Calculated properties

transition-state theory with Eckart tunneling on ωB97M-V//ωB97X-D3(BJ) gives the gas-phase protolysis Mo(CH2CHCH2)4 + HI → Mo(CH2CHCH2)3I + CH3CHCH2 (remark: this method missed its lab check on rates) a log10(k_∞/cm³ molecule⁻¹ s⁻¹) at 100 °C of -22.1, a log10(k_∞/cm³ molecule⁻¹ s⁻¹) at 200 °C of -20.1, a log10(k_∞/cm³ molecule⁻¹ s⁻¹) at 300 °C of -18.9 and a log10(k_∞/cm³ molecule⁻¹ s⁻¹) at 400 °C of -17.9.
transition-state theory with Eckart tunneling on PBE0-D3(BJ)//ωB97X-D3(BJ) gives the gas-phase abstraction Cu(P(CH3)3)Cp + CH3 → Cu(P(CH2)(CH3)2)Cp + CH4 (remark: not checked against measurements) a log10(k_∞/cm³ molecule⁻¹ s⁻¹) at 100 °C of -17.3, a log10(k_∞/cm³ molecule⁻¹ s⁻¹) at 200 °C of -16.6, a log10(k_∞/cm³ molecule⁻¹ s⁻¹) at 300 °C of -16.1 and a log10(k_∞/cm³ molecule⁻¹ s⁻¹) at 400 °C of -15.6.
transition-state theory with Eckart tunneling on PBE0-D3(BJ)//ωB97X-D3(BJ) gives the gas-phase oxidative addition Ru(cod)(CO)2 + CH3OH → RuH(CH3O)(cod)(CO)2 (cod: 1,5-cyclooctadiene) (remark: the same calculation in ωB97M-V missed its lab check on rates; may be far slower at low pressure) a log10(k_∞/cm³ molecule⁻¹ s⁻¹) at 100 °C of -25.1, a log10(k_∞/cm³ molecule⁻¹ s⁻¹) at 200 °C of -23.1, a log10(k_∞/cm³ molecule⁻¹ s⁻¹) at 300 °C of -21.8 and a log10(k_∞/cm³ molecule⁻¹ s⁻¹) at 400 °C of -20.8.
transition-state theory with Eckart tunneling on PW6B95-D3(BJ)//ωB97X-D3(BJ) predicts that the gas-phase protolysis HfI4 + H2O2 → Hf(OOH)I3 + HI (remark: the same calculation in ωB97M-V missed its lab check on rates) has a log10(k_∞/cm³ molecule⁻¹ s⁻¹) at 100 °C of -14.9, a log10(k_∞/cm³ molecule⁻¹ s⁻¹) at 200 °C of -14.7, a log10(k_∞/cm³ molecule⁻¹ s⁻¹) at 300 °C of -14.5 and a log10(k_∞/cm³ molecule⁻¹ s⁻¹) at 400 °C of -14.3.
transition-state theory with Eckart tunneling on PBE0-D3(BJ)//ωB97X-D3(BJ) predicts that the gas-phase formation of SnH2(CH3)2 and CH4 from SnH(CH3)3 and H2 by protonolysis (remark: the same calculation in ωB97M-V missed its lab check on rates) has a log10(k_∞/cm³ molecule⁻¹ s⁻¹) at 100 °C of -45.8, a log10(k_∞/cm³ molecule⁻¹ s⁻¹) at 200 °C of -39.4, a log10(k_∞/cm³ molecule⁻¹ s⁻¹) at 300 °C of -34.8 and a log10(k_∞/cm³ molecule⁻¹ s⁻¹) at 400 °C of -31.4.
transition-state theory with Eckart tunneling on PW6B95-D3(BJ)//ωB97X-D3(BJ) predicts that the vapor-phase ligand metathesis of InF3 with GeH4 giving InHF2 and GeH3F (remark: not checked against measurements) has a log10(k_∞/cm³ molecule⁻¹ s⁻¹) at 100 °C of -14.2, a log10(k_∞/cm³ molecule⁻¹ s⁻¹) at 200 °C of -13.9, a log10(k_∞/cm³ molecule⁻¹ s⁻¹) at 300 °C of -13.6 and a log10(k_∞/cm³ molecule⁻¹ s⁻¹) at 400 °C of -13.4.
transition-state theory with Eckart tunneling on ωB97M-V//ωB97X-D3(BJ) gives the vapor-phase ligand metathesis of CoCl2 with SiH2I2 giving CoClI and SiH2ClI (remark: not checked against measurements) a log10(k_∞/cm³ molecule⁻¹ s⁻¹) at 100 °C of -16.6, a log10(k_∞/cm³ molecule⁻¹ s⁻¹) at 200 °C of -16.0, a log10(k_∞/cm³ molecule⁻¹ s⁻¹) at 300 °C of -15.7 and a log10(k_∞/cm³ molecule⁻¹ s⁻¹) at 400 °C of -15.4.
transition-state theory with Eckart tunneling on PW6B95-D3(BJ)//ωB97X-D3(BJ) predicts that the gas-phase protolysis YCp3 + N2H4 → Y(NH2NH)Cp2 + CpH (remark: the same calculation in ωB97M-V missed its lab check on rates) has a log10(k_∞/cm³ molecule⁻¹ s⁻¹) at 100 °C of -22.2, a log10(k_∞/cm³ molecule⁻¹ s⁻¹) at 200 °C of -20.5, a log10(k_∞/cm³ molecule⁻¹ s⁻¹) at 300 °C of -19.3 and a log10(k_∞/cm³ molecule⁻¹ s⁻¹) at 400 °C of -18.4.
transition-state theory with Eckart tunneling on PW6B95-D3(BJ)//ωB97X-D3(BJ) gives the gas-phase protolysis Ru(CH2CHCH2)2(cod) + HI → Ru(CH2CHCH2)(cod)I + CH3CHCH2 (cod: 1,5-cyclooctadiene) (remark: the same calculation in ωB97M-V missed its lab check on rates) a log10(k_∞/cm³ molecule⁻¹ s⁻¹) at 100 °C of -18.2, a log10(k_∞/cm³ molecule⁻¹ s⁻¹) at 200 °C of -17.3, a log10(k_∞/cm³ molecule⁻¹ s⁻¹) at 300 °C of -16.6 and a log10(k_∞/cm³ molecule⁻¹ s⁻¹) at 400 °C of -16.2.
transition-state theory with Eckart tunneling on PW6B95-D3(BJ)//ωB97X-D3(BJ) gives the gas-phase protolysis MoH2Cp2 + HN(CH3)2 → MoH(N(CH3)2)Cp2 + H2 (remark: the same calculation in ωB97M-V missed its lab check on rates) a log10(k_∞/cm³ molecule⁻¹ s⁻¹) at 100 °C of -53.1, a log10(k_∞/cm³ molecule⁻¹ s⁻¹) at 200 °C of -45.0, a log10(k_∞/cm³ molecule⁻¹ s⁻¹) at 300 °C of -39.7 and a log10(k_∞/cm³ molecule⁻¹ s⁻¹) at 400 °C of -36.0.
transition-state theory with Eckart tunneling on ωB97M-V//ωB97X-D3(BJ) gives Ir(Me-amd)(CO)2 + O → Ir(CH3NC(CH2)NCH3)(CO)2 + OH in the gas phase (Me-amd: N,N'-dimethylacetamidinate) (remark: not checked against measurements; overstated, as the saddle lies below the reactants) a log10(k_∞/cm³ molecule⁻¹ s⁻¹) at 100 °C of -11.7, a log10(k_∞/cm³ molecule⁻¹ s⁻¹) at 200 °C of -12.1, a log10(k_∞/cm³ molecule⁻¹ s⁻¹) at 300 °C of -12.3 and a log10(k_∞/cm³ molecule⁻¹ s⁻¹) at 400 °C of -12.4.
transition-state theory with Eckart tunneling on CCSD(T)//ωB97X-D3(BJ) predicts that the gas-phase formation of SiF3OCH(CH3)2 and HF from SiF4 and CH3CH(CH3)OH by protonolysis (remark: the same calculation in ωB97M-V missed its lab check on rates) has a log10(k_∞/cm³ molecule⁻¹ s⁻¹) at 100 °C of -26.1, a log10(k_∞/cm³ molecule⁻¹ s⁻¹) at 200 °C of -23.7, a log10(k_∞/cm³ molecule⁻¹ s⁻¹) at 300 °C of -22.1 and a log10(k_∞/cm³ molecule⁻¹ s⁻¹) at 400 °C of -21.0.
transition-state theory with Eckart tunneling on PBE0-D3(BJ)//ωB97X-D3(BJ) predicts that the gas-phase formation of Ta(CH3O)4Cl and HCl from Ta(CH3O)3Cl2 and CH3OH by protonolysis (remark: the same calculation in ωB97M-V missed its lab check on rates; overstated, as the saddle lies below the reactants) has a log10(k_∞/cm³ molecule⁻¹ s⁻¹) at 100 °C of -14.3, a log10(k_∞/cm³ molecule⁻¹ s⁻¹) at 200 °C of -14.4, a log10(k_∞/cm³ molecule⁻¹ s⁻¹) at 300 °C of -14.4 and a log10(k_∞/cm³ molecule⁻¹ s⁻¹) at 400 °C of -14.4.
transition-state theory with Eckart tunneling on ωB97M-V//ωB97X-D3(BJ) gives the reaction WO2Cl2(g) + Si2Cl6(g) → WO2(SiCl3)Cl(g) + SiCl4(g) (remark: not checked against measurements) a log10(k_∞/cm³ molecule⁻¹ s⁻¹) at 100 °C of -48.9, a log10(k_∞/cm³ molecule⁻¹ s⁻¹) at 200 °C of -42.0, a log10(k_∞/cm³ molecule⁻¹ s⁻¹) at 300 °C of -37.4 and a log10(k_∞/cm³ molecule⁻¹ s⁻¹) at 400 °C of -34.2.
transition-state theory with Eckart tunneling on PBE0-D3(BJ)//ωB97X-D3(BJ) gives the gas-phase formation of SnH3(CH3) and CH4 from SnH2(CH3)2 and H2 by protonolysis (remark: the same calculation in ωB97M-V missed its lab check on rates) a log10(k_∞/cm³ molecule⁻¹ s⁻¹) at 100 °C of -46.3, a log10(k_∞/cm³ molecule⁻¹ s⁻¹) at 200 °C of -40.0, a log10(k_∞/cm³ molecule⁻¹ s⁻¹) at 300 °C of -35.3 and a log10(k_∞/cm³ molecule⁻¹ s⁻¹) at 400 °C of -31.8.
transition-state theory with Eckart tunneling on CCSD(T)//ωB97X-D3(BJ) gives the gas-phase formation of SnH4 and CH4 from SnH3(CH3) and H2 by protonolysis (remark: the same calculation in ωB97M-V missed its lab check on rates; its basis overbinds saddles with such heavy atoms, so the barrier is probably too low) a log10(k_∞/cm³ molecule⁻¹ s⁻¹) at 100 °C of -50.4, a log10(k_∞/cm³ molecule⁻¹ s⁻¹) at 200 °C of -43.5, a log10(k_∞/cm³ molecule⁻¹ s⁻¹) at 300 °C of -38.2 and a log10(k_∞/cm³ molecule⁻¹ s⁻¹) at 400 °C of -34.3.
transition-state theory with Eckart tunneling on r2SCAN-D4//ωB97X-D3(BJ) gives the gas-phase formation of InI3 and CH4 from In(CH3)I2 and HI by protonolysis (remark: the same calculation in ωB97M-V missed its lab check on rates) a log10(k_∞/cm³ molecule⁻¹ s⁻¹) at 100 °C of -18.4, a log10(k_∞/cm³ molecule⁻¹ s⁻¹) at 200 °C of -17.5, a log10(k_∞/cm³ molecule⁻¹ s⁻¹) at 300 °C of -16.8 and a log10(k_∞/cm³ molecule⁻¹ s⁻¹) at 400 °C of -16.4.
transition-state theory with Eckart tunneling on r2SCAN-D4//ωB97X-D3(BJ) predicts that the gas-phase oxidative addition Ru(acac)2(CO) + HI → RuH(acac)2I(CO) (acac: acetylacetonate) (remark: the same calculation in ωB97M-V missed its lab check on rates; may be far slower at low pressure) has a log10(k_∞/cm³ molecule⁻¹ s⁻¹) at 100 °C of -12.9, a log10(k_∞/cm³ molecule⁻¹ s⁻¹) at 200 °C of -13.1, a log10(k_∞/cm³ molecule⁻¹ s⁻¹) at 300 °C of -13.2 and a log10(k_∞/cm³ molecule⁻¹ s⁻¹) at 400 °C of -13.3.
transition-state theory with Eckart tunneling on ωB97M-V//ωB97X-D3(BJ) gives the oxidative addition reaction [Cu(acac)] + SiH2Cl2 → [CuH(SiHCl2)(acac)] in the gas phase (acac: acetylacetonate) (remark: this method missed its lab check on rates; a lower saddle may exist; needs a change of spin, so may be far slower; may be far slower at low pressure; a path in another spin may be far faster) a triplet-channel log₁₀[k_∞(100 °C)/(cm³ molecule⁻¹ s⁻¹)] of -46.5, a triplet-channel log₁₀[k_∞(200 °C)/(cm³ molecule⁻¹ s⁻¹)] of -39.8, a triplet-channel log₁₀[k_∞(300 °C)/(cm³ molecule⁻¹ s⁻¹)] of -35.4 and a triplet-channel log₁₀[k_∞(400 °C)/(cm³ molecule⁻¹ s⁻¹)] of -32.3.
transition-state theory with Eckart tunneling on PBE0-D3(BJ)//ωB97X-D3(BJ) gives the gas-phase oxygen transfer Ir(Me-amd)(CO)2 + N2O → IrO(Me-amd)(CO)2 + N2 (Me-amd: N,N'-dimethylacetamidinate) (remark: the same calculation in ωB97M-V missed its lab check on rates; spin-contaminated; a far lower saddle may exist) a log10(k_∞/cm³ molecule⁻¹ s⁻¹) at 100 °C of -37.8, a log10(k_∞/cm³ molecule⁻¹ s⁻¹) at 200 °C of -32.6, a log10(k_∞/cm³ molecule⁻¹ s⁻¹) at 300 °C of -29.3 and a log10(k_∞/cm³ molecule⁻¹ s⁻¹) at 400 °C of -26.9.
transition-state theory with Eckart tunneling on r2SCAN-D4//ωB97X-D3(BJ) predicts that the addition reaction WO2Cl2 + GeH4 → W(GeH3O)(OH)Cl2 in the gas phase (remark: not checked against measurements; needs a change of spin, so may be far slower; may be far slower at low pressure; a path in another spin may be far faster; strong spin-orbit coupling is left out) has a log10 of the high-pressure rate constant k_∞ (cm³ molecule⁻¹ s⁻¹) on the singlet potential energy surface at T = 100 °C of -41.3, a log10 of the high-pressure rate constant k_∞ (cm³ molecule⁻¹ s⁻¹) on the singlet potential energy surface at T = 200 °C of -35.4, a log10 of the high-pressure rate constant k_∞ (cm³ molecule⁻¹ s⁻¹) on the singlet potential energy surface at T = 300 °C of -31.6 and a log10 of the high-pressure rate constant k_∞ (cm³ molecule⁻¹ s⁻¹) on the singlet potential energy surface at T = 400 °C of -28.8.
transition-state theory with Eckart tunneling on ωB97M-V//ωB97X-D3(BJ) predicts that the vapor-phase ligand metathesis of SiBr4 with Ga(CH3)3 giving SiBr3CH3 and Ga(CH3)2Br (remark: not checked against measurements) has a log10(k_∞/cm³ molecule⁻¹ s⁻¹) at 100 °C of -30.4, a log10(k_∞/cm³ molecule⁻¹ s⁻¹) at 200 °C of -27.1, a log10(k_∞/cm³ molecule⁻¹ s⁻¹) at 300 °C of -25.0 and a log10(k_∞/cm³ molecule⁻¹ s⁻¹) at 400 °C of -23.4.
transition-state theory with Eckart tunneling on ωB97M-V//ωB97X-D3(BJ) predicts that the gas-phase formation of MoO2F2 and HBr from MoO2BrF and HF by protonolysis (remark: this method missed its lab check on rates) has a log10(k_∞/cm³ molecule⁻¹ s⁻¹) at 100 °C of -19.4, a log10(k_∞/cm³ molecule⁻¹ s⁻¹) at 200 °C of -18.1, a log10(k_∞/cm³ molecule⁻¹ s⁻¹) at 300 °C of -17.2 and a log10(k_∞/cm³ molecule⁻¹ s⁻¹) at 400 °C of -16.5.
transition-state theory with Eckart tunneling on PW6B95-D3(BJ)//ωB97X-D3(BJ) gives the gas-phase protolysis InCl2I + HI → InClI2 + HCl (remark: the same calculation in ωB97M-V missed its lab check on rates; overstated, as the saddle lies below the reactants) a log10(k_∞/cm³ molecule⁻¹ s⁻¹) at 100 °C of -11.6, a log10(k_∞/cm³ molecule⁻¹ s⁻¹) at 200 °C of -11.9, a log10(k_∞/cm³ molecule⁻¹ s⁻¹) at 300 °C of -12.1 and a log10(k_∞/cm³ molecule⁻¹ s⁻¹) at 400 °C of -12.2.
transition-state theory with Eckart tunneling on CCSD(T)//ωB97X-D3(BJ) gives the vapor-phase ligand metathesis of SnCl2 with SiH(CH3)3 giving SnHCl and SiCl(CH3)3 (remark: not checked against measurements; its basis overbinds saddles with such heavy atoms, so the barrier is probably too low) a log10(k_∞/cm³ molecule⁻¹ s⁻¹) at 100 °C of -24.2, a log10(k_∞/cm³ molecule⁻¹ s⁻¹) at 200 °C of -22.2, a log10(k_∞/cm³ molecule⁻¹ s⁻¹) at 300 °C of -20.9 and a log10(k_∞/cm³ molecule⁻¹ s⁻¹) at 400 °C of -20.0.
transition-state theory with Eckart tunneling on ωB97M-V//ωB97X-D3(BJ) gives the gas-phase protolysis BCl2F + HF → BClF2 + HCl (remark: this method missed its lab check on rates) a log10(k_∞/cm³ molecule⁻¹ s⁻¹) at 100 °C of -20.2, a log10(k_∞/cm³ molecule⁻¹ s⁻¹) at 200 °C of -18.7, a log10(k_∞/cm³ molecule⁻¹ s⁻¹) at 300 °C of -17.6 and a log10(k_∞/cm³ molecule⁻¹ s⁻¹) at 400 °C of -16.9.
transition-state theory with Eckart tunneling on CCSD(T)//ωB97X-D3(BJ) predicts that the gas-phase protolysis WOCl4 + CH3CH2OH → WO(CH3CH2O)Cl3 + HCl (remark: the same calculation in ωB97M-V missed its lab check on rates; overstated, as the saddle lies below the reactants; its basis overbinds saddles with such heavy atoms, so the barrier is probably too low) has a log10(k_∞/cm³ molecule⁻¹ s⁻¹) at 100 °C of -13.3, a log10(k_∞/cm³ molecule⁻¹ s⁻¹) at 200 °C of -13.6, a log10(k_∞/cm³ molecule⁻¹ s⁻¹) at 300 °C of -13.7 and a log10(k_∞/cm³ molecule⁻¹ s⁻¹) at 400 °C of -13.8.
transition-state theory with Eckart tunneling on PBE0-D3(BJ)//ωB97X-D3(BJ) predicts that the gas-phase formation of SiCl3OC(CH3)(O) and H2 from SiHCl3 and CH3C(O)OH by protonolysis (remark: the same calculation in ωB97M-V missed its lab check on rates) has a log10(k_∞/cm³ molecule⁻¹ s⁻¹) at 100 °C of -24.7, a log10(k_∞/cm³ molecule⁻¹ s⁻¹) at 200 °C of -22.7, a log10(k_∞/cm³ molecule⁻¹ s⁻¹) at 300 °C of -21.4 and a log10(k_∞/cm³ molecule⁻¹ s⁻¹) at 400 °C of -20.4.
transition-state theory with Eckart tunneling on PBE0-D3(BJ)//ωB97X-D3(BJ) gives the gas-phase formation of AlCl3 and HF from AlCl2F and HCl by protonolysis (remark: the same calculation in ωB97M-V missed its lab check on rates; overstated, as the saddle lies below the reactants) a log10(k_∞/cm³ molecule⁻¹ s⁻¹) at 100 °C of -12.5, a log10(k_∞/cm³ molecule⁻¹ s⁻¹) at 200 °C of -11.9, a log10(k_∞/cm³ molecule⁻¹ s⁻¹) at 300 °C of -11.7 and a log10(k_∞/cm³ molecule⁻¹ s⁻¹) at 400 °C of -11.7.
transition-state theory with Eckart tunneling on PBE0-D3(BJ)//ωB97X-D3(BJ) gives the gas-phase ligand exchange WHF5 + SiH4 → WH2F4 + SiH3F (remark: not checked against measurements) a log10(k_∞/cm³ molecule⁻¹ s⁻¹) at 100 °C of -17.5, a log10(k_∞/cm³ molecule⁻¹ s⁻¹) at 200 °C of -16.7, a log10(k_∞/cm³ molecule⁻¹ s⁻¹) at 300 °C of -16.2 and a log10(k_∞/cm³ molecule⁻¹ s⁻¹) at 400 °C of -15.7.
transition-state theory with Eckart tunneling on r2SCAN-D4//ωB97X-D3(BJ) predicts that the gas-phase oxidative addition Ru(Me-amd)2(CO) + CH3CH2I → Ru(Me-amd)2(C2H5)I(CO) (Me-amd: N,N'-dimethylacetamidinate) (remark: the same calculation in ωB97M-V missed its lab check on rates; may be far slower at low pressure; backside and radical paths weren't searched) has a log10(k_∞/cm³ molecule⁻¹ s⁻¹) at 100 °C of -22.1, a log10(k_∞/cm³ molecule⁻¹ s⁻¹) at 200 °C of -20.8, a log10(k_∞/cm³ molecule⁻¹ s⁻¹) at 300 °C of -19.9 and a log10(k_∞/cm³ molecule⁻¹ s⁻¹) at 400 °C of -19.3.
transition-state theory with Eckart tunneling on PBE0-D3(BJ)//ωB97X-D3(BJ) gives the gas-phase formation of SnI4 and CH4 from Sn(CH3)I3 and HI by protonolysis (remark: the same calculation in ωB97M-V missed its lab check on rates) a log10(k_∞/cm³ molecule⁻¹ s⁻¹) at 100 °C of -31.2, a log10(k_∞/cm³ molecule⁻¹ s⁻¹) at 200 °C of -27.6, a log10(k_∞/cm³ molecule⁻¹ s⁻¹) at 300 °C of -25.2 and a log10(k_∞/cm³ molecule⁻¹ s⁻¹) at 400 °C of -23.5.